Compound & Symmetry & Functional & Result \\
\hline
Ti$_{2}$FeIr$_{2}$AuAl$_{2}$ & P$\bar{4}$m2, No. 115 & DFT (r2SCAN) & 3d orbital population per Ti atom (occupied states) 2.9; Ti 3d-band center vs. E$_{F}$ (occupied states) -2.70 eV; 3d orbital population per Fe atom (occupied states) 6.9; Fe 3d-band center vs. E$_{F}$ (occupied states) -2.00 eV; 5d orbital population per Ir atom (occupied states) 8.1; Ir 5d-band center vs. E$_{F}$ (occupied states) -3.49 eV \\
YPd$_{4}$CuAl$_{2}$ & R$\bar{3}$m, No. 166 & DFT (r2SCAN) & 3p orbital population per Al atom (occupied states) 2.2; Al 3p-band center vs. E$_{F}$ (occupied states) -3.42 eV \\